film of P4_2/mnm MoO2 (100) on I4/mmm Ba4As2O (101) by r²SCAN+rVV10 with HSE06 band edges (remark: this method failed a lab check: a barrier's change between two metals on one substrate) -> E_c − E_F at the interface 1.02 eV, E_F − E_v at the interface 0.12 eV
AlP0.875Sb0.125/Si0.0625Ge0.9375 on Ge(110) by HSE06 with spin–orbit coupling -> valence-band offset (first layer minus the second layer) -1.163 eV, calculated band gap E_g of the first layer 1.684 eV, calculated band gap E_g of the second layer 0.740 eV
In0.8125Ga0.1875P/InAs0.3125P0.6875 on InP(110) by HSE06 with spin–orbit coupling -> conduction-band offset (second layer minus the first layer) -0.082 eV, valence-band offset (first layer minus the second layer) -0.184 eV, calculated band gap E_g of the first layer 1.310 eV, calculated band gap E_g of the second layer 1.043 eV
Pnnm PtO2 (010) on top of I-42d CuBSe2 (101) by r²SCAN+rVV10 with HSE06 band edges -> valence-band offset (film minus the substrate) -0.69 eV, conduction-band offset (film minus the substrate) -0.92 eV
Fd-3m MgAl2O4 (110) on an Im-3m Nb (110) substrate by r²SCAN+rVV10 (remark: this method missed its lab check) -> zero-frequency relative permittivity of the film in the normal direction 7.92
Lu3Si5 on AlN(0001) by DFT (r2SCAN) -> specific interfacial energy 1.36 J/m²
a-ZnO0.86N0.1/Si by dielectric-dependent PBE0 (remark: a learned potential made the glass; this method failed its lab check) -> calculated insulator band gap 2.433 eV
ZrN on Ge(110) by DFT (r2SCAN) -> specific interfacial energy 1.38 J/m²
P63/mmc MnBi(10-10) on P-4m2 AlInAs2(100) [zincblende (110)] by r²SCAN+rVV10 with HSE06 band edges (remark: this method failed a lab check: a barrier's change between two metals on one substrate) -> E_c − E_F at the interface 0.51 eV, E_F − E_v at the interface 0.89 eV
Pm-3m ZrRu (110) on a P-3m1 ZrSe2 (0001) substrate by r²SCAN+rVV10 (remark: this method failed a lab check: work of separation) -> work of separation (WoS) 1.88 J/m²
GaSb/In0.6875Ga0.3125As0.5Sb0.5 on In0.5Ga0.5Sb(001) by HSE06 with spin–orbit coupling (remark: a layer has next to no gap) -> conduction-band offset (second layer minus the first layer) -0.403 eV, valence-band offset (first layer minus the second layer) 0.268 eV, calculated band gap E_g of the first layer 0.116 eV, calculated band gap E_g of the second layer -0.019 eV
Pnma CaSnO3(100) on Ia-3 Gd2O3(110) by r²SCAN+rVV10 with HSE06 band edges (remark: 4f levels left out) -> valence-band offset (film minus the substrate) -1.49 eV, conduction-band offset (film minus the substrate) -2.67 eV